amorphous SiO2 with 4.1 OH/nm², reaction [C5H9O2]* + HfCl4 → Cl* + [C5H9O2]HfCl3 at a full inhibitor layer of pivalic acid (bound by tBuCOOH + OH* → C5H9O2* + H2O; 2.8 per nm²), lateral cell area: 1.45 nm² / rev-vdW-DF2//r²SCAN+rVV10 (remark: not checked against measurements; one patch of a glass that a learned potential made; the slab has a lower form) / final-state energy with products adsorbed, relative to reactants at infinite separation -0.63 eV / overall reaction energy, separated reactants to separated products 0.19 eV